Computed values

Crystal; System; Functional; Remark; Quadrupole coupling C_Q of ¹⁷O [MHz]; Field-gradient asymmetry η
amorphous In-Zn oxide (In:Zn = 1:3); O atom (bonded to 4 Zn at 1.91 to 2.07 Å), defect-free, quenched sample 3; r2SCAN; "such values missed their lab check; a learned potential made the glass"; 1.54; 0.64